First-principles data

* cubic Zn<sub>8</sub>Au<sub>7</sub>Ag [Pm-3m, No. 221]: MACE-MPA-0 (machine-learned potential) ΔE<sub>mix</sub> vs. Pm-3m AgZn and Pm-3m AuZn -2.325 meV atom⁻¹, ν<sub>VRH</sub> 0.436